Computed values

At the r²SCAN level, MoVN2 in P4/mmm, no. 123 (at a pressure of 2.5 GPa) shows a mean density of states in a window of roughly ±0.2 eV centred on E_F of 0.736 states/eV per atom.